DFT results

compound; symmetry; case; theory; result
tetragonal MgTaAu2; I4/mmm; -; DFT-r2SCAN; "in-plane ρ_0 × λ (⊥ c) 12.25 10⁻¹⁶ Ω m²; ρλ product along [001] 12.25 10⁻¹⁶ Ω m²"
LaCuAlSi2; I4mm; -; DFT-PBEsol; "in-plane ρ_0 × λ (⊥ c) 14.00 10⁻¹⁶ Ω m²; ρλ product along [001] 41.82 10⁻¹⁶ Ω m²; isotropic Poisson ratio (VRH) 0.266; polycrystalline longitudinal sound velocity 5.640 km/s; polycrystalline shear wave velocity 3.184 km/s; θ_D^el 402.9 K"
NiGe; I41/amd; -; DFT-r2SCAN; "in-plane ρ_0 × λ (⊥ c) 7.548 10⁻¹⁶ Ω m²; ρλ product along [001] 8.426 10⁻¹⁶ Ω m²"
tetragonal AgCd; P4/mmm; -; LDA (VWN); "in-plane ρ_0 × λ (⊥ c) 8.870 10⁻¹⁶ Ω m²; ρλ product along [001] 8.931 10⁻¹⁶ Ω m²"
rhombohedral NiCoGe2Si2; R3m; -; DFT-PBEsol; "in-plane ρ_0 × λ (⊥ c) 15.74 10⁻¹⁶ Ω m²; ρλ product along [001] 15.70 10⁻¹⁶ Ω m²; isotropic Poisson ratio (VRH) 0.322; polycrystalline longitudinal sound velocity 6.013 km/s; polycrystalline shear wave velocity 3.084 km/s; θ_D^el 429.5 K"
tetragonal WCu; P4/mmm; with the lattice vectors of WIr; SG4; "in-plane ρ_0 × λ (⊥ c) 7.136 10⁻¹⁶ Ω m²; ρλ product along [001] 10.74 10⁻¹⁶ Ω m²"
BaCaPtAl; R3m; -; AM05; "in-plane ρ_0 × λ (⊥ c) 14.48 10⁻¹⁶ Ω m²; ρλ product along [001] 26.96 10⁻¹⁶ Ω m²"
rhombohedral V2CAl; R-3m; with the lattice vectors of V2CSn; DFT-PBEsol; "in-plane ρ_0 × λ (⊥ c) 10.63 10⁻¹⁶ Ω m²; ρλ product along [001] 10.07 10⁻¹⁶ Ω m²"
tetragonal Nb2PtPd; I4/mmm; with the lattice vectors of Nb2PtNi; DFT-PBEsol; "in-plane ρ_0 × λ (⊥ c) 7.463 10⁻¹⁶ Ω m²; ρλ product along [001] 8.030 10⁻¹⁶ Ω m²"
BaLu3; P4/mmm; on the lattice of BaLa3; DFT-r2SCAN; "in-plane ρ_0 × λ (⊥ c) 14.46 10⁻¹⁶ Ω m²; ρλ product along [001] 32.38 10⁻¹⁶ Ω m²"
trigonal ordered Sn0.5Ge0.5; P-3m1; -; DFT-r2SCAN; "in-plane ρ_0 × λ (⊥ c) 46.99 10⁻¹⁶ Ω m²; ρλ product along [001] 103.6 10⁻¹⁶ Ω m²"
tetragonal Sc2ZrAlC; P4/mmm; -; DFT-PBEsol; "in-plane ρ_0 × λ (⊥ c) 23.70 10⁻¹⁶ Ω m²; ρλ product along [001] 16.09 10⁻¹⁶ Ω m²; isotropic Poisson ratio (VRH) 0.189; polycrystalline longitudinal sound velocity 7.722 km/s; polycrystalline shear wave velocity 4.782 km/s; θ_D^el 601.6 K"
tetragonal Pt2CdGa; P4/mmm; -; DFT-r2SCAN; "in-plane ρ_0 × λ (⊥ c) 14.38 10⁻¹⁶ Ω m²; ρλ product along [001] 10.86 10⁻¹⁶ Ω m²"
trigonal PtIrNi2Si2; P3m1; -; DFT-PBEsol; "in-plane ρ_0 × λ (⊥ c) 13.46 10⁻¹⁶ Ω m²; ρλ product along [001] 15.30 10⁻¹⁶ Ω m²; isotropic Poisson ratio (VRH) 0.369; polycrystalline longitudinal sound velocity 4.625 km/s; polycrystalline shear wave velocity 2.108 km/s; θ_D^el 301.7 K"
rhombohedral SnB; R3m; -; DFT-PBEsol; "in-plane ρ_0 × λ (⊥ c) 9.520 10⁻¹⁶ Ω m²; ρλ product along [001] 17.21 10⁻¹⁶ Ω m²"
YZn2Al2; I4/mmm; -; DFT-PBEsol; "in-plane ρ_0 × λ (⊥ c) 15.93 10⁻¹⁶ Ω m²; ρλ product along [001] 24.77 10⁻¹⁶ Ω m²; isotropic Poisson ratio (VRH) 0.242; polycrystalline longitudinal sound velocity 5.666 km/s; polycrystalline shear wave velocity 3.307 km/s; θ_D^el 417.9 K"
hexagonal BaRh3B2; P6/mmm; -; DFT-PBEsol; "in-plane ρ_0 × λ (⊥ c) 24.23 10⁻¹⁶ Ω m²; ρλ product along [001] 14.13 10⁻¹⁶ Ω m²; isotropic Poisson ratio (VRH) 0.279; polycrystalline longitudinal sound velocity 5.916 km/s; polycrystalline shear wave velocity 3.276 km/s; θ_D^el 453.6 K"
Au2Ag2SnSb; R3m; -; DFT-PBEsol; "in-plane ρ_0 × λ (⊥ c) 13.80 10⁻¹⁶ Ω m²; ρλ product along [001] 14.36 10⁻¹⁶ Ω m²; isotropic Poisson ratio (VRH) 0.456; polycrystalline longitudinal sound velocity 3.034 km/s; polycrystalline shear wave velocity 0.866 km/s; θ_D^el 104.8 K"
tetragonal HfAuAg; I4mm; -; DFT-r2SCAN; "in-plane ρ_0 × λ (⊥ c) 24.43 10⁻¹⁶ Ω m²; ρλ product along [001] 44.15 10⁻¹⁶ Ω m²"
tetragonal ScZr2Mg; I-4m2; -; optPBE-vdW; "in-plane ρ_0 × λ (⊥ c) 13.02 10⁻¹⁶ Ω m²; ρλ product along [001] 17.84 10⁻¹⁶ Ω m²"
tetragonal CuO; P4_2/mmc; -; DFT-r2SCAN; "in-plane ρ_0 × λ (⊥ c) 16.23 10⁻¹⁶ Ω m²; ρλ product along [001] 8.003 10⁻¹⁶ Ω m²"
Ru2GeAl; P4/mmm; on the lattice of Ru2GeSn; DFT-r2SCAN; "in-plane ρ_0 × λ (⊥ c) 9.036 10⁻¹⁶ Ω m²; ρλ product along [001] 10.51 10⁻¹⁶ Ω m²"
hexagonal SrAu3Ga2; P6/mmm; -; DFT-PBEsol; "in-plane ρ_0 × λ (⊥ c) 16.83 10⁻¹⁶ Ω m²; ρλ product along [001] 9.829 10⁻¹⁶ Ω m²; isotropic Poisson ratio (VRH) 0.354; polycrystalline longitudinal sound velocity 3.389 km/s; polycrystalline shear wave velocity 1.609 km/s; θ_D^el 197.9 K"
rocksalt TiN; -; (001) in-plane biaxial strain of +1.5%, no out-of-plane cell relaxation; DFT-PBEsol; "in-plane ρ_0 × λ (⊥ c) 6.130 10⁻¹⁶ Ω m²; ρλ product along [001] 5.981 10⁻¹⁶ Ω m²; strain energy per atom 9.717 meV atom⁻¹; average in-plane stress (tensile positive) 10.62 GPa"
Ta; Im-3m; +2% uniaxial strain along [001]; BEEF-vdW; "in-plane ρ_0 × λ (⊥ c) 4.290 10⁻¹⁶ Ω m²; ρλ product along [001] 4.566 10⁻¹⁶ Ω m²; strain energy per atom 2.295 meV atom⁻¹; applied uniaxial stress (σ > 0 for tension) 2.354 GPa"
trigonal ScHfN; P3m1; -; optB88-vdW; "in-plane ρ_0 × λ (⊥ c) 13.81 10⁻¹⁶ Ω m²; ρλ product along [001] 21.39 10⁻¹⁶ Ω m²"
tetragonal Au3Zn; P4/mmm; -; DFT-r2SCAN; "in-plane ρ_0 × λ (⊥ c) 8.921 10⁻¹⁶ Ω m²; ρλ product along [001] 9.358 10⁻¹⁶ Ω m²"
face-centered cubic Pt; -; uniaxially strained by +1% along [001]; OFR2; "in-plane ρ_0 × λ (⊥ c) 3.485 10⁻¹⁶ Ω m²; ρλ product along [001] 3.543 10⁻¹⁶ Ω m²; strain energy per atom 0.702 meV atom⁻¹; applied uniaxial stress (σ > 0 for tension) 1.513 GPa"
rhombohedral Sc2SbS; R-3m; -; DFT-r2SCAN; "in-plane ρ_0 × λ (⊥ c) 14.62 10⁻¹⁶ Ω m²; ρλ product along [001] 27.28 10⁻¹⁶ Ω m²"
tetragonal TiTaWAg; P4mm; with the lattice vectors of TiTaWRu; DFT-r2SCAN; "in-plane ρ_0 × λ (⊥ c) 8.636 10⁻¹⁶ Ω m²; ρλ product along [001] 7.742 10⁻¹⁶ Ω m²"
tetragonal Ti2NbNi; P4/mmm; -; DFT-r2SCAN; "in-plane ρ_0 × λ (⊥ c) 5.948 10⁻¹⁶ Ω m²; ρλ product along [001] 14.56 10⁻¹⁶ Ω m²"
rhombohedral PdAgO2; R-3m; -; DFT-r2SCAN; "in-plane ρ_0 × λ (⊥ c) 10.97 10⁻¹⁶ Ω m²; ρλ product along [001] 14.72 10⁻¹⁶ Ω m²"